First-principles data

Task: estimate the DD-PBE0 on HSE06 geometries result for Al on a lattice site adjacent to a Co interstitial in c-silicon (charge 0, spin 1, about C3v symmetry, nucleus: Al with 4 Si at 2.38 to 2.47 Å and 1 Co at 2.42 Å, part of the defect, 2.42 Å from the atom with the most spin).
Answer: aluminum-27 nuclear quadrupole coupling eQV_zz/h -11.4 MHz and net spin within the atom's Voronoi cell 0.073 electrons

Q: What does r2SCAN with a full core hole give for an O atom (neighbours Ga at 1.96 Å (which has 5 O), Zn at 1.97 Å (4 O), Zn at 1.98 Å (5 O), Zn at 2.06 Å (4 O); 3.55 Å from the defect) at an O vacancy (charge 0; the missing O was bonded to 1 In, 1 Ga and 2 Zn; nearest metals Ga at 1.4 Å, Zn at 1.4 Å, In at 2.5 Å, Zn at 2.7 Å and Zn at 3.4 Å) in a-InGaZnO (In:Ga:Zn = 1:3:2) (spectral broadening 1 eV, measured ZnO peak used as the energy calibration standard) (remark: such values missed their lab check; a learned potential made the glass)?
A: The oxygen K-edge XAS onset (0.25 Mb cross-section threshold) is 532.19 eV, the center of mass of the O K-edge XAS spectrum between 528 and 548 eV is 538.96 eV, the O K-edge NEXAFS peak position (1st of 2) is 534.4 eV and the O K-edge XAS peak position (peak 2 of 2) is 540.3 eV.